* CsBiMgI6 (P312): r2SCAN+rVV10 mean atomic volume 48.4 Å³ per atom
* orthorhombic Ba2MnO4 (Pnma, No. 62): r2SCAN+U mean atomic volume 16.6 Å³ per atom
* orthorhombic La2InTe (Cmcm, No. 63): r2SCAN+rVV10 mean atomic volume 33.3 Å³ per atom
* cubic Sc2(CO3)3 (I213, No. 199): r²SCAN mean atomic volume 12.2 Å³ per atom